Calculations on a neutral H interstitial defect (H_i) in HfPtSi in Pnma (24-atom supercell, referenced to the pure elements) with DFT (PBEsol) yield a formation energy of 0.23 eV.

With DFT (PBEsol), we obtain for a neutral Al vacancy (V_Al) (site 6 of 6) in Ta2NbWAl12 in Pmmm (32-atom supercell, referenced to the pure elements) a formation energy of 2.11 eV.

Calculations on a neutral O vacancy (site 1 of 4) in LuScSi2O7 in C2 (33-atom cell, from the pure elements) with MACE-MPA-0 (machine-learned potential) yield a formation energy of 6.27 eV.

With DFT (r2SCAN), we obtain for β-molybdenum disilicide (0001) in P6222 (t_film = 11.0 Å) a work function of 4.14 eV. As measured, MoSi2 (I4/mmm) has a work function of 4.5 eV.